Simulation summary

## CaCrO$_2$ (space group P4/mmm)
r2SCAN results
remark: not the ground state
density of states within about 0.2 eV of the Fermi level: 0.364 states/eV per atom
mean Fermi velocity: 2.833 10⁵ m/s
largest spin moment on one atom: 3.109 μB

## Pd2In3 (space group P63/mmc)
rev-vdW-DF2 results
remark: doubtful
density of states within about 0.2 eV of the Fermi level: 0.495 states/eV per atom

## TiMoSi$_2$C$_4$ (space group P3m1)
PBEsol results
density of states within about 0.2 eV of the Fermi level: 0.277 states/eV per atom
shear modulus (Hill average): 81.35 GPa
Young's modulus (Hill average): 215.5 GPa
elastic constant C11: 342.6 GPa
elastic constant C12: 145.7 GPa
elastic constant C13: 127.8 GPa

## Au$_4$Ag$_4$Pb (space group I4/mmm)
r2SCAN results
density of states within about 0.2 eV of the Fermi level: 0.269 states/eV per atom

## InGaNSb (space group P3m1), at 3 GPa
r2SCAN results
density of states within about 0.2 eV of the Fermi level: 0.247 states/eV per atom

## Ti$_5$Se$_4$ (space group I4/m)
SOGGA results
density of states within about 0.2 eV of the Fermi level: 0.705 states/eV per atom

## Nb2BiO6 (space group C2/m)
r2SCAN results
density of states within about 0.2 eV of the Fermi level: 0.423 states/eV per atom

## TaWIrPt$_5$ (space group Amm2)
LDA results
density of states within about 0.2 eV of the Fermi level: 0.660 states/eV per atom

## Y$_3$O$_2$ (space group R-3m)
HSE06 results
remark: doubtful: the average over energy may be far from the value at the Fermi level itself, and can even change the other way
density of states within about 0.2 eV of the Fermi level: 0.550 states/eV per atom

## ReNi$_2$Pd$_2$Cu$_3$ (space group P4mm)
WC results
density of states within about 0.2 eV of the Fermi level: 0.891 states/eV per atom
spin polarisation near the Fermi level: 1.10 %
largest spin moment on one atom: 0.531 μB

## rock-salt YSe (space group Fm-3m), at 3 GPa
rSCAN results
density of states within about 0.2 eV of the Fermi level: 0.469 states/eV per atom
mean Fermi velocity: 8.903 10⁵ m/s

## Zr$_4$TiC$_4$ (space group I4/m)
HISS+SOC results
density of states within about 0.2 eV of the Fermi level: 0.242 states/eV per atom

## IrRuZnGa (space group F-43m), -1% (110) biaxial strain
PBEsol results
density of states within about 0.2 eV of the Fermi level: 0.918 states/eV per atom
mean Fermi velocity: 4.387 10⁵ m/s
energy relative to the unstrained cell: 3.757 meV/atom
mean in-plane stress, positive in tension: -4.387 GPa

## MgSn3 (space group Pm-3m)
HSE06 results
density of states within about 0.2 eV of the Fermi level: 0.439 states/eV per atom

## Mo$_4$GaGeC$_2$ (space group P-6m2), [0001] axis strained uniaxially by -1.5%
TM results
density of states within about 0.2 eV of the Fermi level: 0.531 states/eV per atom

## Nb$_8$Ru (space group I4/mmm)
vdW-DF-C09 results
density of states within about 0.2 eV of the Fermi level: 0.950 states/eV per atom

## TiCo$_2$Al$_2$ (space group R3m), -3% strain along [0001], no Poisson relaxation
r2SCAN results
density of states within about 0.2 eV of the Fermi level: 0.801 states/eV per atom
spin polarisation near the Fermi level: -37.53 %
largest spin moment on one atom: 0.987 μB

## Zr$_2$Pt$_3$Pd$_3$ (space group Pmmm)
PBEsol results
density of states within about 0.2 eV of the Fermi level: 0.172 states/eV per atom

## TiTaRe$_4$ (space group F-43m), in the TiTaCr$_4$ lattice
LDA results
density of states within about 0.2 eV of the Fermi level: 0.888 states/eV per atom

## Zr$_3$TaC$_2$N$_2$ (space group R-3m), -1% (0001) biaxial strain
mTASK results
density of states within about 0.2 eV of the Fermi level: 0.263 states/eV per atom

## Ti$_2$WSn (space group Cmcm), strained +2.25% in shear between [010] and [001]
r2SCAN results
density of states within about 0.2 eV of the Fermi level: 0.342 states/eV per atom
energy relative to the unstrained cell: 1.712 meV/atom
shear stress: 1.376 GPa

## ScPtAuCu (space group Pmmm), on the lattice of ScPtNiCu
rMS-RPBEl results
density of states within about 0.2 eV of the Fermi level: 0.557 states/eV per atom
mean Fermi velocity: 3.971 10⁵ m/s

## Ca$_2$LaInSi (space group I4mm)
M06-SX results
density of states within about 0.2 eV of the Fermi level: 0.572 states/eV per atom

## Co$_2$Cu$_3$In$_5$ (space group P3m1)
MS-B86bl results
density of states within about 0.2 eV of the Fermi level: 0.523 states/eV per atom
spin polarisation near the Fermi level: -31.95 %
largest spin moment on one atom: 1.556 μB